orthorhombic AlMnSi in Pnma by DFT (PBEsol) (remark: without LO-TO splitting) -> top zone-centre optical mode 510 cm⁻¹
rhombohedral Ni3Co in R-3m by MACE-MPA-0 (machine-learned potential) (remark: without LO-TO splitting) -> top zone-centre optical mode 272 cm⁻¹
tetragonal WTa2O6 in P4_2/mnm by DFT (PBEsol) (remark: without LO-TO splitting) -> top zone-centre optical mode 758 cm⁻¹
hexagonal Ba2Li2PSb in P-6m2 by DFT (PBEsol) (remark: without LO-TO splitting) -> top zone-centre optical mode 387 cm⁻¹
trigonal HfY2N3 in P-3m1 by SevenNet-l3i5 (machine-learned potential) (remark: without LO-TO splitting) -> top zone-centre optical mode 499 cm⁻¹
tetragonal SnPd2La2 in P4/mbm by SevenNet-l3i5 (machine-learned potential) (remark: without LO-TO splitting) -> top zone-centre optical mode 138 cm⁻¹
AgInSn in R3m by MACE-MPA-0 (machine-learned potential) (remark: without LO-TO splitting) -> top zone-centre optical mode 110 cm⁻¹
hexagonal Bi2In2Ca in P6_3/mmc by PET-OMAD-S (machine-learned potential) (remark: without LO-TO splitting) -> top zone-centre optical mode 171 cm⁻¹
Rh3Ni7 in C2/m by DFT (PBEsol) (remark: without LO-TO splitting) -> top zone-centre optical mode 274 cm⁻¹
orthorhombic Ni3Fe2Mn in Amm2 by MEAM (force field) (remark: without LO-TO splitting) -> top zone-centre optical mode 275 cm⁻¹
rhombohedral Mo3N2 in R-3m by DFT (PBEsol) (remark: without LO-TO splitting) -> top zone-centre optical mode 601 cm⁻¹
cubic GaCoFeSi in F-43m by r2SCAN meta-GGA (remark: without LO-TO splitting) -> top zone-centre optical mode 311 cm⁻¹
tetragonal InZn2LaMg in I-4m2 by DFT (PBEsol) (remark: without LO-TO splitting) -> top zone-centre optical mode 239 cm⁻¹
tetragonal Ga2Ca4N in I4_1/amd by DFT (PBEsol) (remark: without LO-TO splitting) -> top zone-centre optical mode 404 cm⁻¹
rhombohedral Ni2Co2Ru3 in R-3m by MACE-MPA-0 (machine-learned potential) (remark: without LO-TO splitting) -> top zone-centre optical mode 250 cm⁻¹
tetragonal FeRuTi6 in I4/mmm by DFT (PBEsol) (remark: without LO-TO splitting) -> top zone-centre optical mode 304 cm⁻¹
triclinic InCsBr3 in P-1 by DFT (PBEsol) (remark: without LO-TO splitting) -> top zone-centre optical mode 224 cm⁻¹
tetragonal Ir3MoTi4 in I4/mmm by PET-OMAD-S (machine-learned potential) (remark: without LO-TO splitting) -> top zone-centre optical mode 335 cm⁻¹
tetragonal AgLaF4 in P4/mmm by PET-MAD-S 1.6 (machine-learned potential) (remark: without LO-TO splitting) -> top zone-centre optical mode 364 cm⁻¹
orthorhombic Pt4CoFe5 in Pmmm by r2SCAN meta-GGA (remark: without LO-TO splitting) -> top zone-centre optical mode 248 cm⁻¹
monoclinic BiAlCa2O6 in P2_1/c by DFT (PBEsol) (remark: without LO-TO splitting) -> top zone-centre optical mode 679 cm⁻¹
FeCoPt4Ni4 in P4mm by DFT (PBEsol) (remark: without LO-TO splitting) -> top zone-centre optical mode 276 cm⁻¹
rhombohedral PtRb4As2 in R-3m by DFT (PBEsol) (remark: without LO-TO splitting) -> top zone-centre optical mode 263 cm⁻¹
tetragonal AlCu5Co in I4mm by EAM (force field) (remark: without LO-TO splitting) -> top zone-centre optical mode 276 cm⁻¹